InLiNbRh (F-43m); DFT-PBEsol; elastic tensor component C44 94.35 GPa; ν_H 0.298; longitudinal sound velocity v_l (polycrystalline) 5.380 km s⁻¹; aggregate shear-wave velocity V_S 2.886 km s⁻¹; elastic Debye temperature θ_D 385.5 K
CdZn5SSe5 (P3m1); PET-MAD-S 1.6 (machine-learned potential); elastic tensor component C44 21.60 GPa; ν_H 0.311; longitudinal sound velocity v_l (polycrystalline) 4.281 km s⁻¹; aggregate shear-wave velocity V_S 2.240 km s⁻¹; elastic Debye temperature θ_D 261.6 K
KLi2NaRb4Te4 (I-42m), lattice parameters set to Rb4NaAgLi2Te4 values; PET-OMat-S (machine-learned potential); elastic tensor component C44 6.34 GPa; ν_H 0.339; longitudinal sound velocity v_l (polycrystalline) 3.018 km s⁻¹; aggregate shear-wave velocity V_S 1.490 km s⁻¹; elastic Debye temperature θ_D 152.8 K
Co6NbSi4 (P-6m2); PET-OMat-S (machine-learned potential); elastic tensor component C44 126.3 GPa; ν_H 0.277; longitudinal sound velocity v_l (polycrystalline) 7.041 km s⁻¹; aggregate shear-wave velocity V_S 3.909 km s⁻¹; elastic Debye temperature θ_D 570.7 K
Co4Au5 (I4/mmm); SevenNet-0 (machine-learned potential); elastic tensor component C44 44.03 GPa; ν_H 0.396; longitudinal sound velocity v_l (polycrystalline) 3.149 km s⁻¹; aggregate shear-wave velocity V_S 1.307 km s⁻¹; elastic Debye temperature θ_D 177.1 K
BGaSb2Si4 (I-4); PET-MAD-S 1.6 (machine-learned potential); elastic tensor component C44 65.27 GPa; ν_H 0.240; empirically estimated Vickers hardness 7.628 GPa; longitudinal sound velocity v_l (polycrystalline) 5.880 km s⁻¹; aggregate shear-wave velocity V_S 3.439 km s⁻¹; elastic Debye temperature θ_D 410.2 K
Ca2GeO4 (calcium orthogermanate) (I4/mmm), at 16 GPa; rigid-ion Morse (force field); elastic tensor component C44 67.12 GPa; ν_H 0.327; longitudinal sound velocity v_l (polycrystalline) 8.816 km s⁻¹; aggregate shear-wave velocity V_S 4.474 km s⁻¹; elastic Debye temperature θ_D 674.7 K
Cd2F6Mg (P-31m), lattice parameters set to MgZn2F6 values; CHGNet 0.3.0 (machine-learned potential); elastic tensor component C44 40.82 GPa; ν_H 0.440; longitudinal sound velocity v_l (polycrystalline) 5.341 km s⁻¹; aggregate shear-wave velocity V_S 1.749 km s⁻¹; elastic Debye temperature θ_D 260.6 K
Cs (cesium) (Im-3m); DFT-r2SCAN; elastic tensor component C44 1.22 GPa; ν_H 0.340; vs lab value: C44 = 1.48 GPa (bcc, single crystal, 78 K), Poisson's ratio = 0.295 (bcc, 298 K)
FePt8 (I4/mmm); SevenNet-l3i5 (machine-learned potential); elastic tensor component C44 91.08 GPa; ν_H 0.399; longitudinal sound velocity v_l (polycrystalline) 4.348 km s⁻¹; aggregate shear-wave velocity V_S 1.784 km s⁻¹; elastic Debye temperature θ_D 243.7 K
Ru3Co4Ga (P4/mmm); MACE-MPA-0 (machine-learned potential); elastic tensor component C44 115.2 GPa; ν_H 0.294; longitudinal sound velocity v_l (polycrystalline) 5.883 km s⁻¹; aggregate shear-wave velocity V_S 3.178 km s⁻¹; elastic Debye temperature θ_D 455.6 K
Mn2FeSi (P4/mmm); MACE-MPA-0 (machine-learned potential); elastic tensor component C44 134.2 GPa; ν_H 0.287; longitudinal sound velocity v_l (polycrystalline) 5.617 km s⁻¹; aggregate shear-wave velocity V_S 3.072 km s⁻¹; elastic Debye temperature θ_D 454.2 K
GaNi3Se8V (R3m); PET-OMat-S (machine-learned potential); elastic tensor component C44 17.12 GPa; ν_H 0.301; longitudinal sound velocity v_l (polycrystalline) 3.732 km s⁻¹; aggregate shear-wave velocity V_S 1.993 km s⁻¹; elastic Debye temperature θ_D 243.9 K
Ir4Mg3Si (I4/mmm), on the lattice of Ir4Zn3Si; PET-MAD-S 1.6 (machine-learned potential); elastic tensor component C44 130.7 GPa; ν_H 0.261; longitudinal sound velocity v_l (polycrystalline) 5.337 km s⁻¹; aggregate shear-wave velocity V_S 3.033 km s⁻¹; elastic Debye temperature θ_D 424.0 K
AlCaMgTl2 (I-4m2); MACE-MPA-0 (machine-learned potential); elastic tensor component C44 9.46 GPa; ν_H 0.416
Ag2LiSbSe4 (I-4); PET-MAD-S 1.6 (machine-learned potential); elastic tensor component C44 14.86 GPa; ν_H 0.368; longitudinal sound velocity v_l (polycrystalline) 3.171 km s⁻¹; aggregate shear-wave velocity V_S 1.450 km s⁻¹; elastic Debye temperature θ_D 162.9 K
Co3FeSc2 (R-3m); DFT (LDA) (remark: doubtful); elastic tensor component C44 59.50 GPa; magnetocrystalline anisotropy per atom (positive favours an easy axis over an easy plane) -0.060 meV atom⁻¹; magnetocrystalline anisotropy constant K (K > 0 for an easy axis) -0.771 MJ/m³; element-resolved orbital moment for the most magnetic element 0.040 Bohr magnetons; ν_H 0.324; longitudinal sound velocity v_l (polycrystalline) 6.297 km s⁻¹
Mg2Ga2Te2Se3 (P-3m1); DFT (LDA); elastic tensor component C44 13.32 GPa; ν_H 0.337
AgNb8 (I4/mmm); SevenNet-0 (machine-learned potential); elastic tensor component C44 10.55 GPa; ν_H 0.466; longitudinal sound velocity v_l (polycrystalline) 4.497 km s⁻¹; aggregate shear-wave velocity V_S 1.136 km s⁻¹; elastic Debye temperature θ_D 146.2 K
I6MgNaSb (P312); SevenNet-l3i5+D3(BJ) (machine-learned potential); elastic tensor component C44 6.83 GPa; ν_H 0.330; longitudinal sound velocity v_l (polycrystalline) 2.533 km s⁻¹; aggregate shear-wave velocity V_S 1.275 km s⁻¹; elastic Debye temperature θ_D 127.3 K
beta-indium monoselenide, input structure in space group P63/mmc; rVV10; elastic tensor component C44 7.54 GPa; ν_H 0.299
Al2In3P2Sb3 (R3m); PET-OMat-S (machine-learned potential); elastic tensor component C44 23.23 GPa; ν_H 0.276; empirically estimated Vickers hardness 3.838 GPa; longitudinal sound velocity v_l (polycrystalline) 4.226 km s⁻¹; aggregate shear-wave velocity V_S 2.350 km s⁻¹; elastic Debye temperature θ_D 251.3 K
Ag2Cu7 (P-31m); MACE-MPA-0 (machine-learned potential); elastic tensor component C44 36.17 GPa; ν_H 0.350; longitudinal sound velocity v_l (polycrystalline) 4.346 km s⁻¹; aggregate shear-wave velocity V_S 2.087 km s⁻¹; elastic Debye temperature θ_D 293.4 K
Cd2Be2SeTe3 (P3m1); SevenNet-l3i5 (machine-learned potential); elastic tensor component C44 14.13 GPa; ν_H 0.425; longitudinal sound velocity v_l (polycrystalline) 3.098 km s⁻¹; aggregate shear-wave velocity V_S 1.121 km s⁻¹; elastic Debye temperature θ_D 124.9 K